Calculations on a non-defective Si-O bond near the SiO₂-on-4H-SiC interface (polar faces) (1.7 Å into the amorphous SiO2 from interface 1, the Si face, (0001), of 4H-SiC against SiO2, total charge 0, reaction: among the atoms of Si-O + HF, a step that breaks F-H and forms Si-F and O-H) with r2SCAN+rVV10 + transition-state theory with a kT/h prefactor (remark: one path at one site in one model; a more direct path may be much lower; not checked against measurements) yield a log₁₀ of the forward reaction rate (s⁻¹) including zero-point energy at 125 °C of 0.0 and a log₁₀ of the forward reaction rate (s⁻¹) including zero-point energy at 400 °C of 5.5.